DFT results

Within B3LYP-D4/C-PCM with 12 explicit outer waters, IrCl3(H2O)3⁺ (aq) (octahedral, S = 1/2) is found to have an average bond distance r(Ir–Cl) of 2.314 Å, an average Ir–OH₂ bond length of 2.063 Å, a H-bond count with outer waters (solute as donor) of 6 and a total number of HBs accepted from the outer solvating waters of 3.